DFT results

Q: What does r²SCAN give for Zn4InGaO7 (P63/mmc) (+2.4% biaxial strain in the (0001) plane, other dimensions held)?
A: The calculated E_g is 1.44 eV.
Experimentally, Zn4InGaO7 (amorphous) has an optical gap of 2.85 eV (298 K, nominal target composition, film Zn content differs, Tauc plot).

Q: What does WC give for GeMg₄O₈Si (F4̄3m)?
A: The calculated E_g is 3.88 eV.

Task: estimate the PBEsol+SOC result for CaPdH6 (R-3m).
Answer: incompressibility 44 GPa

Task: estimate the vdW-DF2 result for HIOTh (R3̄m).
Answer: E_f -2.37 eV/atom

Q: What does r²SCAN give for intermetallic Sc₃CuRh₂Ga₃ (P6̄2m)?
A: The average volume per atom is 16.4 A^3/atom.

Q: What does PET-OMat-S (machine-learned potential) give for AgGeInSTe₃ (P1)?
A: The E_f is -0.22 eV/atom.

Task: estimate the revM11 result for cesium rubidium selenide (CsRbSe) (P4₂/mmc).
Answer: calculated direct band gap 5.931 eV

Q: What does DSH+SOC give for beryllium cadmium zinc selenide (BeCdZn₂Se₄) (R3m) (in the BeCdZn₂S₄ lattice)?
A: The calculated direct band gap is 2.827 eV.

Q: What does HSE06 give for cobalt hafnium niobium silicide (Co₄HfNbSi₄) (Cmmm) (+2.4% strain applied along the [100] axis)?
A: The lowest zone-centre optic mode frequency (negative when imaginary) is 111.9 cm-1.

Q: What does AM05 give for copper germanide (Cu₇Ge) (Fm3̄m)?
A: The lowest zone-centre optic mode frequency (negative when imaginary) is 124.1 cm-1.

Task: estimate the HSE06 result for AgCuHgSnTe4 (I-4) (at 4 GPa).
Answer: average volume per atom 29.7 A^3/atom

Task: estimate the r²SCAN-L result for calcium silver antimonide (CaAgSb) (F4̄3m).
Answer: average electron effective mass 0.42 m₀